Simulation summary

Task: estimate the an independent-particle absorption spectrum (r2SCAN, shifted to G0W0's gap) result for tetragonal LiTaMoO$_6$ (space group P-42$_1$m).
Answer: optical birefringence at 285 nm 0.183, index of refraction at 285 nm 2.70 and calculated absorption onset relative to the band gap 0.62 eV

Task: estimate the r2SCAN result for tetragonal NH$_4$BI$_4$ (space group I4$_1$/a).
Answer: total magnetic moment per atom 0.0 μB per atom

Task: estimate the r2SCAN+rVV10 result for monoclinic Na$_3$LuF$_6$ (space group Cm).
Answer: static dielectric constant κ 7

Q: What does r2SCAN+rVV10, from the Fermi surface give for tetragonal NiS (space group P4/nmm)?
A: The mean plasma energy ħω_p is 4.90 eV.

Q: What does phonons alone in r2SCAN, at 300 K give for tetragonal Pt$_4$Zn$_3$Al (space group I4/mmm)?
A: The r2SCAN electron mean free path at 300 K is 34.7 nm.

Q: What does r2SCAN+rVV10 give for tetragonal CaLaRu$_4$B$_4$ (space group P4/mmm)?
A: The total magnetic moment per atom is 0.0 μB per atom.

Q: What does HSE06 give for rhombohedral MgZnO$_2$ (space group R-3m)?
A: The average volume per atom is 10 A^3/atom.

Q: What does PBEsol give for CaZn2 (space group P6/mmm) (wavelength: 633, thickness: 10)?
A: The smallest principal plasma frequency ħω_p is 6.39 eV, the reflectivity at 633 nm is 70 %, the quasi-static Q$_{LSPR}$ (−ε$_1$/ε$_2$) at 633 nm is 1.88, the CIELAB L* is 87, the CIELAB a* is 0.00 and the yellowness (b*) is 0.00.

Q: What does r2SCAN give for orthorhombic BaBi$_2$S$_4$ (space group Pnma)?
A: The volumetric mass density is 5.90 g/cm^3, the formation energy with respect to competing phases is -56 meV atom⁻¹ and the atomization energy per atom is 3.69 eV/atom.

Q: What does DD-r2SCANH with spin-orbit coupling give for monoclinic Ge$_2$ICl$_3$ (space group Cm)?
A: The E$_g$^dir − E$_g$ (DD-r2SCANH) is 0.02 eV.

Task: estimate the r2SCAN result for orthorhombic LiNiB (space group Cmcm).
Answer: formation energy -0.1 eV/atom

Task: estimate the r2SCAN result for trigonal Cs$_2$HfCl$_6$ (space group P-3m1).
Answer: formation energy -2.3 eV/atom